Calculated properties

formula & symmetry & system & theory & remark & result & measured \\
\hline
B2 nickel beryllide & - & - & GGA-PBEsol & - & calculated density 6.519 g/cm3; mean NN distance 2.238 Å; lattice parameter a 2.584 Å; average nearest-neighbor distance at the 8-coordinate Be site 2.238 Å & density 6.252 g/cm³ (X-ray density), a = 2.612 Å (CsCl type) \\
ScGaN$_2$ & Cm & - & GGA-PBE & - & calculated density 4.531 g/cm3; mean NN distance 2.005 Å; lattice parameter a 11.85 Å; b-axis lattice constant 3.388 Å; c 5.987 Å; lattice angle β of the conventional cell 119.5 ° & - \\
Al$_2$InBAs$_4$ & P3m1 & - & r²SCAN & - & calculated density 4.527 g/cm3; mean NN distance 2.351 Å; lattice parameter a 3.928 Å; c 13.16 Å; mean distance between the As site and its first-shell neighbors 2.416 Å & - \\
pyrite-type CdSe$_2$ & - & under biaxial strain of +1% in the (001) plane & GGA-PBEsol & - & calculated density 6.158 g/cm3; mean NN distance 2.512 Å; shortest Se nearest-neighbour distance 2.382 Å; longest Se bond length in the first coordination shell 2.382 Å; relative change in the (001) interplanar spacing -1.133 % & - \\
V$_2$HfN$_3$ & P$\bar{3}$m1 & - & GGA-PBEsol & doubtful & calculated density 9.457 g/cm3 & - \\
GaAlY$_2$O$_6$ & R3 & - & GGA-PBEsol & - & calculated density 5.807 g/cm3; mean NN distance 1.967 Å; lattice parameter a 5.335 Å; c 12.90 Å; average nearest-neighbor distance at the 6-coordinate Y site 2.345 Å & - \\
AuHfSiP & P4/nmm & - & GGA-PBEsol & - & calculated density 10.94 g/cm3; mean NN distance 2.647 Å; lattice parameter a 3.682 Å; c 9.735 Å; average nearest-neighbor distance at the 8-coordinate Au site 2.692 Å & - \\
PtZrS$_2$Se$_2$ & P2/m & - & PBE+D3(BJ) & - & calculated density 6.834 g/cm3; mean NN distance 2.500 Å; lattice parameter a 5.716 Å; b-axis lattice constant 3.657 Å; c 5.911 Å; lattice angle β of the conventional cell 91.45 ° & - \\
lithium niobate-type magnesium titanate & - & - & GGA-PBE & - & calculated density 3.806 g/cm3; mean NN distance 1.900 Å; lattice parameter a 5.113 Å; c 13.89 Å; average nearest-neighbor distance at the 6-coordinate Ti site 2.015 Å & a = 5.077, c = 13.716 Å (LiNbO3-type, quenched from 21 GPa and 1600 °C, measured at ambient pressure, powder X-ray diffraction); MgTiO3 (geikielite, R-3): density 3.895 g/cm³ (299 K, X-ray cell volume) \\
MgZnCr2O8 & P2 & - & GGA-PBE & - & calculated density 4.293 g/cm3; mean NN distance 1.768 Å; lattice parameter a 4.632 Å; b-axis lattice constant 5.678 Å; c 4.731 Å; lattice angle β of the conventional cell 90.68 ° & - \\
V3Al & Pm-3n & - & GGA-PBEsol & - & calculated density 5.565 g/cm3; mean NN distance 2.446 Å; lattice parameter a 4.752 Å; average nearest-neighbor distance at the 14-coordinate V site 2.761 Å & a = 4.85 Å (A15) \\
SiGe$_9$ & Imm2 & - & r²SCAN & - & calculated density 5.029 g/cm3; mean NN distance 2.434 Å; lattice parameter a 3.996 Å; b-axis lattice constant 19.96 Å; c 5.644 Å; average nearest-neighbor distance at the 4-coordinate Si site 2.411 Å & - \\